{"compound": "otherwise hydrogen-covered, 2×1-reconstructed (001) surface of silicon", "system": "reaction GeCl3* + H* → GeCl2* + HCl(g) (elimination from an adsorbed fragment; the group's Cl leaves with the other site's H) at the two atoms of one dimer (Si-GeCl3 and Si-H), 2.36 nm² supercell", "method": "transition-state theory on r2SCAN+rVV10", "remark": "not checked against measurements; the products lie above the transition state; the saddle may be that of another motion", "log10 of the barrier-crossing rate constant (k in s⁻¹) at 400 °C": -6.8, "log10 of the barrier-crossing rate constant (k in s⁻¹) at 600 °C": -2.0, "log10 of the barrier-crossing rate constant (k in s⁻¹) at 800 °C": 1.1, "log10 of the barrier-crossing rate constant (k in s⁻¹) at 1000 °C": 3.2}